Calculated properties

## monoclinic yttrium iron cobalt germanide Y₂FeCoGe₄ (space group C2), C2 ordering
HSE06 hybrid DFT results
calculated band-gap energy: 0.00 eV

## NiAu2 (space group C2/m), at 16 GPa
HSE06 hybrid DFT results
calculated band-gap energy: 0.00 eV

## monoclinic AlSTe (space group P2₁/c), +4.5% shear deformation between [010] and [001]
HSE06 hybrid DFT results
calculated band-gap energy: 0.00 eV

## monoclinic rubidium gold sulfide RbAu₃S₂ (space group C2/m)
HSE06 hybrid DFT results
calculated band-gap energy: 2.30 eV